Calculated properties

formula  space group  theory  result
tetragonal ordered Ta2W0.5Mo2.5  P4/mmm  EAM (force field)  shear modulus (VRH average) 96.34 GPa; isotropic Young's modulus in the Voigt–Reuss–Hill (VRH) scheme 254.1 GPa; c11 346.5 GPa; c12 177.3 GPa; c13 177.3 GPa; c33 344.6 GPa
CaPb2  Pnma  PET-MAD-S 1.6 (machine-learned potential)  shear modulus (VRH average) 8.93 GPa; isotropic Young's modulus in the Voigt–Reuss–Hill (VRH) scheme 24.68 GPa; largest normal-mode wavenumber at the simulation cell's Brillouin-zone center 167.2 cm⁻¹; VRH Poisson's ratio 0.381; polycrystalline longitudinal elastic wave velocity v_l 2.388 km s⁻¹; isotropic aggregate V_S 1.047 km s⁻¹
orthorhombic Ag2SrGeS4  I222  PET-MAD-S 1.6 (machine-learned potential)  shear modulus (VRH average) 17.70 GPa; isotropic Young's modulus in the Voigt–Reuss–Hill (VRH) scheme 46.82 GPa; VRH Poisson's ratio 0.323; polycrystalline longitudinal elastic wave velocity v_l 3.821 km s⁻¹; isotropic aggregate V_S 1.955 km s⁻¹; θ_D from the mean sound velocity 230.6 K
tetragonal RuNb8  I4/mmm  PET-OMat-S (machine-learned potential)  shear modulus (VRH average) 37.85 GPa; isotropic Young's modulus in the Voigt–Reuss–Hill (VRH) scheme 106.4 GPa; c11 277.8 GPa; c12 139.8 GPa; c13 142.6 GPa; c33 277.4 GPa
orthorhombic NaHSe (sodium hydrogen selenide)  Ama2  PET-OMAD-S (machine-learned potential)  shear modulus (VRH average) 4.51 GPa; isotropic Young's modulus in the Voigt–Reuss–Hill (VRH) scheme 11.99 GPa; VRH Poisson's ratio 0.330; polycrystalline longitudinal elastic wave velocity v_l 2.531 km s⁻¹; isotropic aggregate V_S 1.275 km s⁻¹; θ_D from the mean sound velocity 155.4 K
GaS  Cm  r²SCAN+D3(BJ)  shear modulus (VRH average) 22.83 GPa; isotropic Young's modulus in the Voigt–Reuss–Hill (VRH) scheme 56.45 GPa; VRH Poisson's ratio 0.236
tetragonal RuZr4  I4/m  PET-OMAD-S (machine-learned potential)  shear modulus (VRH average) 40.12 GPa; isotropic Young's modulus in the Voigt–Reuss–Hill (VRH) scheme 106.5 GPa; c11 150.6 GPa; c12 75.81 GPa; c13 72.41 GPa; c33 188.8 GPa
monoclinic Tl2LaAcTe3Se  Pm  hybrid DFT (HSE06)  shear modulus (VRH average) 15.63 GPa; isotropic Young's modulus in the Voigt–Reuss–Hill (VRH) scheme 38.94 GPa; AcLaTl2Se4–AcLaTl2Te4 mixing energy (P2/m endmembers as reference) 7.211 meV per atom; VRH Poisson's ratio 0.246; polycrystalline longitudinal elastic wave velocity v_l 2.630 km s⁻¹; isotropic aggregate V_S 1.527 km s⁻¹